| formula | case | method | remark | Bader charge on O [e] |
|---|---|---|---|---|
| O_N in the TiN(001)/m-HfO$_2$(010)/TiN(001) stack | in the electrode, 4.2 Å from interface 2, coordinated by 6 Ti, 9.4×10¹³ cm⁻² | LAK | one site in one model | -1.48 |